Sr5BiNi2O10 [I4/mmm] by r2SCAN → density ρ 6.23 g/cc, decomposition energy ΔE_d (compound minus competing phases) 45 meV per atom, cohesive energy E_c 4.92 eV/atom, N(E_F) 0.06 per eV per atom
Ta2Au [I4/mmm] by PBE → density ρ 17.07 g/cc, decomposition energy ΔE_d (compound minus competing phases) 186 meV per atom, cohesive energy E_c 6.38 eV/atom, N(E_F) 1.15 per eV per atom
KTa(BO3)2 [R-3m] by r2SCAN → density ρ 4.46 g/cc, decomposition energy ΔE_d (compound minus competing phases) 15 meV per atom, cohesive energy E_c 6.59 eV/atom
LiMnAs [P4/nmm] by r²SCAN+rVV10 → density ρ 4.43 g/cc, cohesive energy E_c 3.41 eV/atom; vs observed: density 4.02 g/cm³ (LiMnP type, measured density)
BaPrNiO4 [P4/nmm] by r2SCAN → density ρ 6.57 g/cc, decomposition energy ΔE_d (compound minus competing phases) 73 meV per atom, N(E_F) 0.35 per eV per atom
UVF6 [R-3] by r²SCAN+U → density ρ 5.27 g/cc
Hg2RhTaO6 [C2] by r2SCAN → density ρ 9.25 g/cc, cohesive energy E_c 4.49 eV/atom
TlAuBr2 [I4/mcm] by r²SCAN+rVV10 → density ρ 7.69 g/cc, decomposition energy ΔE_d (compound minus competing phases) 50 meV per atom, cohesive energy E_c 2.80 eV/atom
Ho4MnS7 [Cm] by r2SCAN → density ρ 6.01 g/cc, decomposition energy ΔE_d (compound minus competing phases) 32 meV per atom
LiPbLuO4 [Cmc21] by r2SCAN → density ρ 8.95 g/cc, cohesive energy E_c 5.08 eV/atom
Sr2SiS4 [Ama2] by PBE → density ρ 3.05 g/cc, decomposition energy ΔE_d (compound minus competing phases) 14 meV per atom, cohesive energy E_c 4.44 eV/atom; vs observed: Sr2SiS4 (monoclinic, P21/m): density 3.18 g/cm³ (direct density measurement)
NaLiSnTe2 [P4/nmm] by r²SCAN+rVV10 → density ρ 4.83 g/cc, decomposition energy ΔE_d (compound minus competing phases) 33 meV per atom, cohesive energy E_c 3.03 eV/atom
Mn2IrPt [Fm-3m] by PBE → density ρ 14.27 g/cc, decomposition energy ΔE_d (compound minus competing phases) 206 meV per atom, cohesive energy E_c 5.36 eV/atom, N(E_F) 0.46 per eV per atom
MnSnCl4 [Fdd2] by r²SCAN+U → density ρ 3.28 g/cc, decomposition energy ΔE_d (compound minus competing phases) 54 meV per atom
K35F37 [P-1] by r²SCAN+rVV10 → density ρ 2.60 g/cc, decomposition energy ΔE_d (compound minus competing phases) 17 meV per atom, cohesive energy E_c 3.78 eV/atom
Pb3EuCl8 [R-3m] by r²SCAN+rVV10 → density ρ 4.88 g/cc, decomposition energy ΔE_d (compound minus competing phases) 96 meV per atom, cohesive energy E_c 3.56 eV/atom, N(E_F) 0.26 per eV per atom